Computed values

At the HSE06 on r2SCAN geometries level, a Ga atom (bonded to 4 O at 1.85 to 1.89 Å) in amorphous InGaZnO4 (pristine, quenched model 1) (remark: such values missed their lab check; a learned potential made the glass) shows a ⁷¹Ga quadrupole coupling constant (C_Q) of 13.1 MHz.